Computed values

## exchange reaction Si(CH2CH3)3(CH3)(g) + Zn(C2H5)2(g) → Si(CH2CH3)4(g) + Zn(C2H5)(CH3)(g)
PW6B95-D3(BJ)//ωB97X-D3(BJ) results
remark: not checked against measurements
activation enthalpy at 298 K relative to the separated reactants on the singlet surface: 193.6 kJ/mol

## H interstitial in amorphous In-Ge-O (In:Ge = 5:1), model 6 (155 atoms/cell)
HSE06 + transition-state theory with r²SCAN prefactors results
remark: a learned potential made the glass; the activation energy is too high, to judge by measurements on In-Ga-Zn oxides
activation energy of the defect's diffusivity at charge +1, 100 to 400 °C: 1.00 eV
log10 of the pre-exponential factor of the diffusion coefficient in cm²/s, q = +1, from 100 to 400 °C: -2.2